PBEsol predicts that Ge6SiSn (space group Cm) has a unit-cell parameter a of 15.08 Å, a lattice parameter b of 4.057 Å and a lattice constant c of 7.026 Å. r2SCAN predicts that a (100) slab of Br2LiRb (space group Immm) (10.7 Å thick film) has an ionization energy of 6.15 eV. MS0 gives Au substituting for Mo in β-MoB (space group Cmcm) (7.14% Au) an electronic DOS in a window of about ±0.4 eV centered on the Fermi energy of 0.401 states/eV per atom. r2SCAN+D3(BJ)-ATM gives a Sr atom occupying a Ba lattice site (SrBa) in cubic barium disilicide (1 of 16 replaced) a theoretical HOMO-LUMO gap of 0.151 eV. PBEsol gives Au4Br8LiNa3 (space group R-3m) (remark: doubtful) a directionally averaged hole effective mass (harmonic mean) of 1.560 m0. SevenNet-0 (machine-learned potential) gives a (110) slab of B3 aluminum arsenide (12.1 Å thick film) a surface energy of 0.59 J m-2. HSE06 gives a (11-20) slab of IrSb (space group P63/mmc) (10.0 Å thick film) an E_vac − E_F of 5.09 eV. HSE06 predicts that a Sb atom occupying a Se lattice site (SbSe) (next to 2 Hg and 2 Zn) in HgSSe2Zn2 (space group Cm) (1 of 12 replaced) (remark: doubtful: a missing or small moment may come from starting with too little spin, or none) has a theoretical width of the largest electronic gap close to E_F of 0.720 eV, a total spin moment m_s of the cell of 0.000 μB and a maximum local spin moment of 0.000 μB. r2SCANh predicts that a Be atom occupying a Cd lattice site (BeCd) in CdCN2 (cadmium cyanamide) (space group R-3m) (1 of 13 replaced) has a theoretical width of the largest electronic gap close to E_F of 3.518 eV and a theoretical HOMO-LUMO gap of 3.518 eV. HSE12s gives an Y atom occupying a Sc lattice site (YSc) in a sheet of InS3Sc (1 of 4 replaced) (remark: doubtful) an ionization energy of 7.22 eV. mBEEF gives a neutral Ti vacancy (VTi) (site 3 of 4) in CN3Ti8 (space group P-4m2) (24-site supercell) an electronic DOS in a window of about ±0.4 eV centered on the Fermi energy of 0.630 states/eV per atom. HLE16 predicts that a (100) slab of CaFHO (space group Pmn21) (8.8 Å thick film) has a theoretical energy band gap of 5.38 eV. r2SCAN predicts that a (100) slab of Ir2Mg2Sr (~11 Å thick, indexed on the ordered crystal's axes, outermost Ir replaced by Rh) has an E_vac − E_F of 3.72 eV. HSE06 predicts that the (11-20) surface of CsNaPH (space group P3m1) (5.1 Å film) has a film thickness t from the outermost nuclear positions of 3.208 Å and a min. internuclear distance of 1.439 Å. r2SCAN gives a (001) slab of Pd2Ti (space group I4/mmm) (8.6 Å thick film) a surface energy of 1.80 J m-2. MACE-MPA-0 (machine-learned potential) predicts that a Ge atom occupying a Ti lattice site (GeTi) in D019 InTi3 (1 of 18 replaced) has a substitutional energy of -0.47 eV. r2SCAN+SOC gives a Li atom occupying an Ir lattice site (LiIr) in IrSn (space group P-3m1) (1 of 18 replaced) (remark: doubtful: it includes the strain energy of another functional's geometry) a substitutional energy of -0.35 eV. HSE06 gives a neutral Cd-on-Zn antisite (CdZn) (site 2 of 2) in BeCdS4Zn2 (space group R3m) (32-site supercell) a theoretical width of the largest electronic gap close to E_F of 2.882 eV and a theoretical HOMO-LUMO gap of 2.882 eV. PBEsol+D3 predicts that O substituting for N in Ca4N2ClI (space group R-3m) (1 in 8) (remark: doubtful: it includes the strain energy of another functional's geometry) has a substitutional energy of -2.15 eV. r2SCAN+D3(BJ) predicts that Bi6IS11 (space group C2/m) (closely spaced impurity pair) has a d_min(I–I) of 3.586 Å. HSE06 gives Al3Co3Ta2 (space group P-4m2) an electronic DOS in a window of about ±0.4 eV centered on the Fermi energy of 0.278 states/eV per atom, a spin polarisation near the Fermi level of -14.18 % and a maximum local spin moment of 2.279 μB. PBEsol+DMFT predicts that a Cr atom occupying an In lattice site (CrIn) in monoclinic indium niobate (1 of 4 replaced) has a largest local d moment surviving at long times in the paramagnet of 2.950 μB and a largest equal-time local magnetic moment of any d shell of 3.084 μB. PBEsol predicts that CMo2N3Nb2 (space group P2/m) has an electronic DOS in a window of about ±0.4 eV centered on the Fermi energy of 0.280 states/eV per atom. r2SCAN gives a Mg atom occupying a Ni lattice site (MgNi) in rhombohedral double perovskite La2MnNiO6 (1 of 4 replaced) a unit-cell parameter a of 5.506 Å, a lattice constant c of 13.22 Å, a mean dopant-site bond length (CN = 6) of 2.031 Å and a ΔV/V (per-atom volumes) of 0.194 %.